| Compound | Space group | System | Theory | Remark | Result |
|---|---|---|---|---|---|
| As dangling bond (backed by two Ga and one In) with added OH near the interface of Al2O3 on In0.5Ga0.5As(110) | - | 0.6 Å beneath interface 1 in In0.5Ga0.5As, upper (110) In0.5Ga0.5As–Al2O3 interface | HISS | one site in one model; the defect moves or rebonds away from this site; the site was built around H, so may be tight; a lower structure may be missing; the passivant doesn't stay bonded at the defect; its depth differs with its charge; not checked against measurements | energy of the passivation reaction with O2 and H2 molecules as atom reservoirs, Fermi level at the mid-gap of In0.5Ga0.5As, exothermic < 0 -3.27 eV; ΔEr of passivation by H2O releasing 1/2 H2 (ΔEr < 0 exothermic), EF = midgap of In0.5Ga0.5As -0.51 eV |
| Ir(111) (clean) | - | band of the C-O stretch of CO bonded to Co and Ir (one mode per cell) at the reacting site after the step CoCp(CO)2 → Co(C5H5)(CO)* + CO*, slab model with a cell area of 1.0 nm² | rev-vdW-DF2 | such values missed their lab check in r2SCAN+rVV10; the product may have lower forms | harm. freq. 1790 cm^-1 |
| amorphous multicomponent oxide with In, Ga and Zn cations in a mole ratio of 10:1:1 | - | O atom (bonded to 3 In; 3.74 Å from the defect) at interstitial H (charge +1; as a hydroxyl; nearest metals Zn at 2.5 Å, In at 2.8 Å, In at 2.9 Å, In at 3.0 Å and In at 3.0 Å) | HSE06 on r2SCAN geometries | such values missed their lab check; a learned potential made the glass; the structure isn't a minimum in HSE06; includes a lasting rearrangement of the glass | ¹⁷O quadrupolar coupling constant C_Q 5.98 MHz |
| an extra Fe atom in amorphous Al2O3 | - | charge 0, mean over cells' lowest sites | HSE06 on r2SCAN geometries | not checked against measurements; a learned potential made the glass; an electronic state is unsure | solution energy (atomic Fe reference) -0.30 eV |
| (101)-oriented α-cristobalite SiO2 with surface concentrations of 2.4 × 10¹⁴ OSi(CH3)3/cm² and 2.4 × 10¹⁴ OH/cm² | - | F atom (in a molecule with no bond to the surface; bonded to C; one of 3 alike) of intact adsorbed CF3COOH, adsorbed at an areal density of 0.61/nm² | r2SCAN on r2SCAN+rVV10 geometries | one of several forms of this termination; at best metastable, as a reacted form is lower | Bader charge on F in the ground state -0.66 e; Bader charge on F in the core-hole state, including the charge of the hole 0.07 e; Bader electrons gained by the adsorbate upon core-hole creation (overestimates the charge transfer) 0.06 |
| Br-covered Mo(100) at a coverage of 10.1 Br atoms/nm², starting from the clean surface | - | removal of one surface atom as MoBr5(g), in-plane supercell area: 0.79 nm2 | rev-vdW-DF2//r2SCAN+rVV10 | not checked against measurements; an upper bound; r2SCAN+rVV10's magnetism here may be an artefact | energy required for removal at the least strongly held site found, any ligands being taken from the surface 7.45 eV |
| gaseous Cr(CO)4(PMe3)⁺ | - | quartet, cation of: tetracarbonyl(trimethylphosphine)chromium | PBE0-D3(BJ)//ωB97X-D3(BJ) | a ground state's spin is unsure | change in electronic energy from quartet to doublet 0.01 eV |
| the aqueous oxidation of the Si-Si bond of SiH(OH)2-SiH3 (a cluster model of silicon) by H2O2 with HF | - | 3 further explicit waters, etchant at 1 mol/L, its parts already together, multistep oxidation | DLPNO-CCSD(T)/CBS//B3LYP-D4 plus ωB97M-V/SMD solvation | this method missed its lab check; the change with temperature is unreliable | log10 of the Eyring rate constant per bond (s⁻¹) at 80 °C and 1 M preassociated etchant -1.9 |
| a shorted capacitor of tetragonal (P4mm) PbZr0.5Ti0.5O3 (001) between Pd(001) electrodes | - | 16 cation planes thick, ending in (Zr,Ti)O2 below and PbO above, ordered alloy, fcc Pd strained to fit the film, single domain, polarized away from the top interface | r2SCAN+rVV10 | not checked against measurements; an interface reacted | E⊥ in the film (normal to the film plane, negative if opposing P) -3.8 MV/cm |
| zinc-blende ZnSe | F-43m | N on Se's site, charge -1, no free-carrier scattering, 1e20 defects/cm³, 300 K, relaxation-time approximation | PBEsol (partly with r2SCAN force constants) + T-matrix and Boltzmann transport | the same calculation in r2SCAN missed its lab check on dopants that give free carriers; the defect's scattering is probably a little low | cut-off frequency below which phonon modes account for 50% of the lattice heat conduction 1.1 THz; phonon mean-free-path threshold below which 50% of heat conduction occurs 210 nm |
| zinc-blende gallium phosphide | - | Ga_P defect, spin-polarized, total moment 3 μB at charge state +1 and 2 μB at charge state 0 | DD-r2SCAN | the spin is unsure; such barriers missed their lab check, and real ones can be far lower | Marcus barrier for electron capture in charge state +1 2.28 eV; Eb,p (classical, CC diagram, q = 0 before capture) 0.04 eV; Eb (Marcus), hole capture, q = 0 0.02 eV |
| beta-Ga2O3 | C2/m | Zn on Ga's site, on the Ga site with 4 O neighbours at a mean 1.84 Å, net spin 1 μB at charge 0 and 0 μB at charge -1, in a metastable form at charge -1 | HSE06 | such values missed their lab check | reorganization energy in charge state 0, from the optimized geometry of charge state -1 0.88 eV; Huang–Rhys S of the final charge state 0 after a vertical transition at the geometry of charge state -1 23; ħω_eff, charge state q = 0, along the 0/-1 configuration coordinate 30 meV; reorganization energy in charge state -1, from the optimized geometry of charge state 0 1.30 eV; Huang–Rhys S of the final charge state -1 after a vertical transition at the geometry of charge state 0 31; ħω_eff, charge state q = -1, along the 0/-1 configuration coordinate 36 meV |
| niobium arsenide | I41md | unsupported 2.95-nm-thick nanosheet with (001) faces, made, non-symmetric slab, 20 layers of atoms, niobium-terminated upper face decorated with ordered fluorine adatoms at an areal density of 8.3 nm⁻² | RPBE on rescaled r2SCAN geometries | not checked against measurements | E_ads per F atom (vs. ½ F2, negative = exothermic, ZPE excluded) -4.22 eV |
| wurtzite Al0.67Sc0.33N with Ca on 8.33% of the cation sites and Si on 8.33% of the cation sites | - | stress-free, one quasi-random Al24Sc16Si4Ca4N48 cell, uniform polarization reversal through the layered hexagonal structure | r2SCAN+rVV10 | not checked against measurements | polarization reversal barrier 118.8 meV per formula unit; energy of the switched state referenced to the as-built state, dopants staying on the same sites 6.6 meV per formula unit; half of the polarisation reversal 2P_s along the c-axis 108.3 μC/cm² |
| zinc and molybdenum co-doped AlN, hexagonal BN-like polymorph with planarity enforced, 25% and 8.33% of cation sites respectively | - | stress-free, Al32Zn12Mo4N48 SQS supercell, one configuration | r2SCAN+rVV10 | not checked against measurements; an electronic state is unsure | a-axis length 3.334 angstrom; cell parameter c 4.316 angstrom |
| bare (110) face of W | - | one impact of a neutral 25 eV Ne atom, normal impact on a slab at 0 K, aimed 0.1 Å away from the topmost W, with a top W atom 0.10 Å off the incident axis and another W, 2.1 Å deep, 1.48 Å off it | r2SCAN molecular dynamics | one trajectory, not a mean | kinetic energy of the retained atoms at the end of the 153 fs run 3.42 eV; potential energy change at the end of the simulation (153 fs) 4.32 eV; energy dissipated by the damping representing the surrounding solid by the end of the 153 fs run 0.08 eV |